Calculated properties

1. outward diffusion of O at the Ta(110) surface, 1.6 O atoms/nm², from its most stable site 2.15 to 4.3 Å deep to that up to 2.15 Å deep: rev-vdW-DF2 + harmonic transition-state theory base-10 logarithm of the rate constant in s⁻¹ at 200 °C -2.6, base-10 logarithm of the rate constant in s⁻¹ at 300 °C 0.1, base-10 logarithm of the rate constant in s⁻¹ at 400 °C 2.0